We ran r2SCAN on MgInAlO4 (space group Imma) and found that its lattice constant a is 5.917 Å, its lattice constant b is 6.127 Å and its lattice constant c is 8.596 Å. When HfSnS<sub>4</sub> (space group P2/m, no. 10) is calculated with r²SCAN+D3(BJ), the lattice constant a is 5.917 Å, the lattice constant b is 3.629 Å, the lattice constant c is 6.362 Å, the density is 5.173 g/cm³, the mean distance to the nearest neighbour is 2.540 Å and the β of the conventional cell is 91.26 °. We ran PBE on a W atom occupying a Ti lattice site (W<sub>Ti</sub>) in K2PtCl6-type rubidium hexachlorotitanate(IV) (1 in 4) and found that its lattice constant a is 10.24 Å, its mean distance from the doped site to its 6 nearest neighbours is 2.388 Å and its change in volume per atom is 0.159 %. Measurements on Zr2Rh (I4/mcm) find a = 6.49, c = 5.605 Å (CuAl2 type, reacted at 1130 C). When CuAl2-type Zr<sub>2</sub>Rh is calculated with r2SCAN, the lattice constant a is 6.496 Å and the lattice constant c is 5.647 Å.